Computed values

[PBEsol ΔSCF on HSE06 geometries] SiO2/Si(001) interface at a compressive biaxial strain of 1.5%, added O atom (bonded to 2 Si at 1.61 to 1.62 Å with an angle of 157°; 4.1 Å into the amorphous SiO2 from the interface) at interstitial O (charge -1; spin moment 1 μB; 4.1 Å into the amorphous SiO2 from the interface) in a stack (remark: atoms' shifts narrowly missed their lab check; one small model of the interface; includes a wider rearrangement of the stack; atoms move off their sites; a lower structure may be missing): final-state (screening) part of the O 1s shift (relative to the mean line inside the amorphous SiO2 without the defect) = -0.23 eV
[harmonic transition-state theory on RPBE//rev-vdW-DF2] CH3OH* → CH3* + OH* on iridium(111) with a preadsorbed acac layer of 1.9 acac per nm², 1.61 nm² cell, acac: acetylacetonate (remark: the barrier may be too high, as the path starts above the reactants' lowest state; only an estimate, as no saddle converged; the reactant is unbound in this method, so this means little): log10 of the forward rate constant in s⁻¹ (200 °C) = -8.5, log10 of the forward rate constant in s⁻¹ (300 °C) = -4.6, log10 of the forward rate constant in s⁻¹ (400 °C) = -1.8
[all-electron r²SCAN ΔSCF on r²SCAN+rVV10 geometries] gaseous hexafluorobutadiene (C4F6), F atom (bonded to C; F-C 1.31 Å; one of 4 alike), single molecule in vacuum: core-level F 1s binding-energy shift (relative to F bonded to H in gaseous HF) = 0.45 eV
[r²SCAN-D4/SMD//B3LYP-D4] aqueous cleavage of the Sn-O bond of Sn(CH3)2(OH)-OSn(OH)2CH3 (a cluster model of a tin-oxo resist) by water, microsolvated by 3 additional waters, hydrolysis in pure water (remark: this method missed its lab check; no saddle was found, so a constrained structure stands in for it; includes the metal's uptake of water; the metal may hold too few waters; forms with a further bridge, which can be much lower, were left out): Gibbs energy of the transition state relative to the separated reactants (Sn-O breaks, 25 °C) = 16.4 kJ/mol
[LDA on r²SCAN+rVV10 geometries] short-circuited TaN(111)/Hf0.5Zr0.5O2(001)/TaN(111) capacitor with a polar Pca2_1 film and Ta-terminated electrodes, 8 cation planes, ordered alloy model, TaN in the rock-salt structure strained to fit the film, abrupt interfaces with a single polar domain, P counted from cubic fluorite, 1/2 O taken out for each outermost cation at the top interface, polarized away from the top interface (remark: not checked against measurements; an electrode reconstructed; an electrode reconstructed in the reference capacitor): shift of the top interface's electron barrier from the stoichiometric interface's = 0.22 eV
[harmonic transition-state theory on optB88-vdW//rev-vdW-DF2] Cl abstraction from adsorbed SiCl3OC(CH3)(CHC(CH3)(O)), giving SiCl2OC(CH3)(CHC(CH3)(O))* + Cl*, on Co/Si-terminated CoSi2(110) (remark: the same calculation in rev-vdW-DF2 missed its lab check on barriers; a lower, chelated state may have been missed; DFT didn't follow the whole path): log10 of the forward rate constant in s⁻¹ (200 °C) = 6.6, log10 of the forward rate constant in s⁻¹ (300 °C) = 7.6, log10 of the forward rate constant in s⁻¹ (400 °C) = 8.3
[HISS] interstitial Ge near the interface of HfO2/SiO2 on Si0.75Ge0.25(001) strained to Si, 0.3 Å into the Si0.75Ge0.25 from interface 4, the lower (001) face of Si0.75Ge0.25 against SiO2, bonded to 3 Ge + 2 Si at charge +2, bonded to 1 Ge + 1 H + 1 Si at charge -1 (remark: one site in one model; the defect moves or rebonds away from this site; the same calculation in HSE06 missed its lab check): effective correlation energy U (charge +1) = -0.42 eV, effective correlation energy U (charge 0) = 2.25 eV
[HSE06] monoclinic hafnia, Sn_Hf–Sn_Hf pair, charge +1, spin 1/2, about C1 symmetry, nucleus: O with 2 Sn at 2.05 to 2.10 Å and 1 Hf at 2.10 Å, 2.7 Å from the atom with the most spin (remark: the sign means little, as η is near 1): quadrupole coupling eQVzz/h of ¹⁷O = 3.55 MHz, field-gradient asymmetry η = 0.91